{"compound": "K4V2O7", "space_group": "C2/m", "method": "r2SCAN", "mean atomic volume [A^3/atom]": 18.8}
{"compound": "monoclinic SrNiSn", "space_group": "P21/c, #14", "method": "r2SCAN", "theoretical band gap [eV]": 0.00}
{"compound": "hexagonal KZr2AsTe2", "space_group": "P63/mmc, #194", "method": "r2SCAN", "shear modulus G [GPa]": 30, "elastic modulus (E) [GPa]": 76}
{"compound": "zinc-blende BeSe", "method": "r²SCAN+rVV10", "formation energy [eV atom⁻¹]": -0.94}
{"compound": "K2AuMoF6", "space_group": "P-3m1", "method": "r²SCAN+U", "mean atomic volume [A^3/atom]": 18.9}
{"compound": "double perovskite Ba2ScNbO6", "method": "r2SCAN", "mass density [g/cm^3]": 6.04, "decomposition energy ΔEd (compound minus competing phases) [meV per atom]": -88, "E_coh [eV atom⁻¹]": 6.58}
{"compound": "tetragonal LiLaSnP2", "space_group": "I-4m2, #119", "method": "r2SCAN", "mean atomic volume [A^3/atom]": 21.6}
{"compound": "rhombohedral TlHgF3", "space_group": "R3c, #161", "method": "r2SCAN", "formation energy [eV atom⁻¹]": -1.73}